DFT results

* YAG garnet, barium incorporated on the yttrium sublattice (Ba_{Y}): DD-RSH-CAM distance from the Ba atom to its nearest neighbour, O (charge +1) 2.46 Å, displacement of the Ba atom from the lattice site (charge +1) 0.01 Å, distance from the Ba atom to its nearest neighbour, O (charge 0) 2.47 Å, displacement of the Ba atom from the lattice site (charge 0) 0.03 Å, distance from the Ba atom to its nearest neighbour, O (charge -1) 2.51 Å, displacement of the Ba atom from the lattice site (charge -1) 0.00 Å
* magnesium aluminate spinel, barium incorporated on the aluminum sublattice (Ba_{Al}): DD-RSH-CAM distance from the Ba atom to its nearest neighbour, O (charge +2) 2.30 Å, displacement of the Ba atom from the lattice site (charge +2) 0.20 Å, distance from the Ba atom to its nearest neighbour, O (charge +1) 2.30 Å, displacement of the Ba atom from the lattice site (charge +1) 0.20 Å, distance from the Ba atom to its nearest neighbour, O (charge 0) 2.30 Å, displacement of the Ba atom from the lattice site (charge 0) 0.19 Å